| formula | case | functional | remark | result |
|---|---|---|---|---|
| Mg–Rh pair (neutral atoms, isolated) | head-on approach along the lowest potential curve found, at the stated c.m. energy | scalar-relativistic CCSD(T) | not checked against measurements | distance of closest approach at 1000 eV 0.507 angstrom; distance of closest approach at 3000 eV 0.3376 angstrom |
| Ca–V pair (neutral atoms, isolated) | head-on approach along the lowest potential curve found, at the stated c.m. energy | scalar-relativistic MP2 | not checked against measurements | distance of closest approach at 30 eV 1.206 angstrom; distance of closest approach at 100 eV 0.928 angstrom; distance of closest approach at 300 eV 0.704 angstrom; distance of closest approach at 1000 eV 0.4855 angstrom; distance of closest approach at 3000 eV 0.3243 angstrom |